Simulation summary

At the HSE06 on r²SCAN+rVV10 geometries level, a free-standing (001) slab of polar orthorhombic (Pca21) ZrO2 with 8 cation layers (polar axis c, with 2 H2O taken up on each face and 1 × (H⁺ taken off on the positive face and H⁺ added on the negative face) per 27 Å² cell) (remark: not checked against measurements) shows a specific surface energy (mean of both faces, relative to the crystal and free H2O at 0 K) of -0.10 J/m², an energy with respect to the bulk monoclinic (P21/c) phase and isolated H2O at 0 K of 41.5 meV per cation and an energy of the parent bulk crystal relative to the bulk monoclinic (P21/c) phase of 62.7 meV per cation.
According to PBEsol on r²SCAN+rVV10 geometries, a freestanding Hf0.5Zr0.5O2 membrane with (-111) faces and 5 cation layers, derived from the monoclinic P21/c polymorph (Hf and Zr in alternate planes, with 2 H2O taken up on each face per 44 Å² cell) (remark: the same calculation in r2SCAN+rVV10 missed its lab check) has a specific surface energy (mean of both faces, relative to the crystal and free H2O at 0 K) of 0.17 J/m² and a [E(slab + n H2O) − E(bare slab) − n E(H2O)]/n of -1.315 eV.
At the LDA on r²SCAN+rVV10 geometries level, a free-standing (101) slab of polar orthorhombic (Pca21) HfO2 with 8 cation layers (polar axis c, at +1.5% biaxial strain, with 1 × (OH⁻ added on the positive face and H⁺ added on the negative face) per 37 Å² cell) (remark: not checked against measurements) shows a specific surface energy (mean of both faces, relative to the equally strained crystal and free H2O at 0 K) of 1.40 J/m², an energy relative to the bulk monoclinic (P21/c) phase without strain and free H2O at 0 K of 494.1 meV per cation, an energy of the equally strained parent crystal relative to the unstrained bulk monoclinic (P21/c) phase of 83.8 meV per cation and a ΔE per surface charge pair added by H2O uptake, vs. the bare slab (negative if favorable) of -3.200 eV.